Calculated properties

Q: What does PBEsol ΔSCF on r2SCAN geometries give for Ga on Al's site next to Y on Al's site in wurtzite AlN (P63mc) (charge 0, atom: N with 2 Al at 1.86 Å, 1 Ga at 1.93 Å and 1 Y at 2.19 Å, 1.9 Å from the defect) (remark: such values missed their lab check)?
A: The N 1s XPS chemical shift relative to the defect-free host is -0.31 eV.

Task: estimate the r2SCAN ΔSCF on r2SCAN+rVV10 geometries result for an N atom (bonded to H and 2 Si, and to Hf of the surface) of intact adsorbed SiMe3(NHSiMe3) on amorphous HfO₂ surface with F at an areal density of 6.7 atoms/nm² (surface concentration Γ = 0.84 nm⁻²) (remark: not checked against measurements; one small patch, and a learned potential made the glass; the surface is metastable, as it has a lower form).
Answer: N 1s XPS binding-energy shift relative to N bonded to H and 2 Si in SiMe3(NHSiMe3) vapour 0.92 eV, initial-state part of the N 1s shift (relative to N bonded to H and 2 Si in gaseous SiMe3(NHSiMe3)) 2.14 eV and final-state (screening) part of the N 1s shift (relative to N bonded to H and 2 Si in gaseous SiMe3(NHSiMe3)) -1.22 eV

Task: estimate the r2SCAN ΔSCF on HSE06 geometries result for an N atom (bonded to 3 Si at 1.77 to 1.81 Å; 4.6 Å from the defect's centre; 5.2 Å into the amorphous Si3N4 from the other interface) at an N vacancy (charge 0; spin moment 1 μB; 6.2 Å into the amorphous Si3N4 from the interface) in a stack of SiO2 on Si3N4 (remark: atoms' shifts narrowly missed their lab check; one small model of the interface; the mean of any spin-split line).
Answer: N 1s core-level shift (CLS) referenced to the same atom in the defect-free cell 0.25 eV

Task: estimate the HSE06 ΔSCF result for an N atom (bonded to 1 Si at 1.74 Å, 1 Al at 2.00 Å and 2 Ga at 2.02 to 2.05 Å; bonded to the added Si; 1.3 Å into the Al0.25Ga0.75N from the interface at the metal face (0001) of Al0.25Ga0.75N) at a Ga dangling bond (backed by three N) with Si in place of the Ga (charge +2; 1.6 Å into the Al0.25Ga0.75N from the interface at the metal face (0001) of Al0.25Ga0.75N) in a stack of SiO₂/Al₀.₂₅Ga₀.₇₅N stack with interfaces on the polar Al₀.₂₅Ga₀.₇₅N faces (remark: atoms' shifts narrowly missed their lab check; one small model of the interface).
Answer: N 1s core-level shift (CLS) referenced to the same atom in the defect-free cell 1.65 eV

Task: estimate the RPBE ΔSCF on r2SCAN+rVV10 geometries result for an N atom (in C2H6N; bonded to 2 C, and to 2 Ru of the surface) of the adsorbed product of the step SiMe3(NMe2) → SiMe3* + NMe2* on bare Ru(0001) (coverage 0.99 per nm²) (remark: not checked against measurements; the product may have lower forms).
Answer: core-level N 1s binding-energy shift (relative to N bonded to 2 C and Si in gaseous SiMe3(NMe2), after adding the adsorbate-free surface's work function) -0.32 eV